DFT-PBE run on hexagonal close-packed nickel finished: magnetic moment per atom = 0.66 μB/atom; vs experimental value: Ni (Fm-3m): saturation moment per atom = 0.616 μB (near 0 K)
DFT-PBE run on cesium hexachloroiridate (space group Fm-3m, no. 225), (111) surface, 5.8 Å film finished: magnetic moment per atom = 0.11 μB/atom